Simulation summary

In<sub>12</sub>Si<sub>35</sub>Te<sub>53</sub> glass | r²SCAN+rVV10 (remark: a learned potential made the glass) | density 4.561 g/cm³ | Young's modulus 24.0 GPa | mean coordination 2.95 | mean bond length 2.589 Å | formation energy -0.0493 eV/atom
Ge<sub>28</sub>S<sub>72</sub> glass | r²SCAN+rVV10 (remark: a learned potential made the glass) | density 2.521 g/cm³ | Young's modulus 11.4 GPa | mean coordination 2.56 | mean bond length 2.213 Å | formation energy -0.233 eV/atom
Al<sub>2</sub>O<sub>3</sub>/GeO<sub>2</sub>-doped ZrO<sub>2</sub> glass (15.6 mol% Al<sub>2</sub>O<sub>3</sub> and 9.2 mol% GeO<sub>2</sub>) | r²SCAN with HSE06's shift (remark: a learned potential made the glass) | theoretical Tauc gap 5.17 eV | refractive index at 633 nm 2.054
HfO<sub>2</sub>-ZnO glass (40 mol% ZnO, balance HfO<sub>2</sub>) | r²SCAN+rVV10 (remark: a learned potential made the glass) | density 8.216 g/cm³ | Young's modulus 127 GPa | mean coordination of the cations 5.50 | mean bond length 2.065 Å | formation energy -3.04 eV/atom
TiO<sub>2</sub>-Y<sub>2</sub>O<sub>3</sub>-ZrO<sub>2</sub> glass (31.5 mol% ZrO<sub>2</sub> and 21.2 mol% Y<sub>2</sub>O<sub>3</sub>, balance TiO<sub>2</sub>) | r²SCAN+rVV10 (remark: a learned potential made the glass) | density 4.821 g/cm³ | Young's modulus 124 GPa | mean coordination of the cations 6.23 | mean bond length 2.132 Å | formation energy -3.62 eV/atom
Ge<sub>17</sub>Se<sub>59</sub>Si<sub>24</sub> glass | DFT (r2SCAN) (remark: a learned potential made the glass) | static dielectric constant 9.14
Si<sub>0.54</sub>B<sub>0.14</sub>N<sub>0.32</sub> glass (mass density 2.253 g cm⁻³) | r²SCAN+rVV10 (remark: a learned potential made the glass) | Young's modulus 128 GPa | mean bond length 1.970 Å | formation energy -0.393 eV/atom | pressure -3.0 GPa
Si<sub>0.53</sub>B<sub>0.36</sub>La<sub>0.11</sub>O<sub>x</sub>N<sub>y</sub> glass (N/(N+O) = 0.48) | r²SCAN with HSE06's shift (remark: a learned potential made the glass) | refractive index at 633 nm 1.798
Ge<sub>0.1</sub>Sb<sub>0.6</sub>Se<sub>0.3</sub> glass | r²SCAN+rVV10 (remark: a learned potential made the glass) | density 5.661 g/cm³ | Young's modulus 28.1 GPa | mean coordination 2.94 | mean bond length 2.748 Å | formation energy -0.00299 eV/atom
Nb<sub>2</sub>O<sub>5</sub>-doped TiO<sub>2</sub> glass (17.6 mol% Nb<sub>2</sub>O<sub>5</sub>) | DFT (r2SCAN) (remark: a learned potential made the glass) | static dielectric constant 25.6
TiO<sub>2</sub>-La<sub>2</sub>O<sub>3</sub>-ZrO<sub>2</sub> glass (25.8 mol% La<sub>2</sub>O<sub>3</sub> and 11.3 mol% ZrO<sub>2</sub>, balance TiO<sub>2</sub>) | r²SCAN with HSE06's shift (remark: a learned potential made the glass) | theoretical Tauc gap 4.44 eV | refractive index at 633 nm 2.178
amorphous Sn61Ga19In12Zn8 oxide | r²SCAN+rVV10 (remark: a learned potential made the glass) | density 6.438 g/cm³ | Young's modulus 125 GPa | mean coordination of the cations 5.56 | mean bond length 2.050 Å | formation energy -1.79 eV/atom
amorphous Hf52La30Al18 oxynitride with 19% N | r²SCAN with HSE06's shift (remark: a learned potential made the glass) | theoretical Tauc gap 4.07 eV | refractive index at 633 nm 2.148
Al<sub>2</sub>O<sub>3</sub>-Y<sub>2</sub>O<sub>3</sub>-ZrO<sub>2</sub>-SiO<sub>2</sub> glass (25 mol% ZrO<sub>2</sub>, 16.7 mol% Y<sub>2</sub>O<sub>3</sub> and 8.3 mol% SiO<sub>2</sub>, balance Al<sub>2</sub>O<sub>3</sub>) | r²SCAN+rVV10 (remark: a learned potential made the glass) | density 3.987 g/cm³ | Young's modulus 133 GPa | mean coordination of the cations 5.13 | mean bond length 1.984 Å | formation energy -3.42 eV/atom
Ge<sub>37</sub>Se<sub>34</sub>Te<sub>29</sub> glass | r²SCAN with HSE06's shift (remark: a learned potential made the glass; this method failed a lab check: Tauc gap, between like materials) | theoretical Tauc gap 0.928 eV
Al<sub>2</sub>O<sub>3</sub>-B<sub>2</sub>O<sub>3</sub>-ZrO<sub>2</sub> glass (42.9 mol% B<sub>2</sub>O<sub>3</sub> and 9.5 mol% ZrO<sub>2</sub>, balance Al<sub>2</sub>O<sub>3</sub>) | r²SCAN with HSE06's shift (remark: a learned potential made the glass) | theoretical Tauc gap 5.53 eV | refractive index at 633 nm 1.626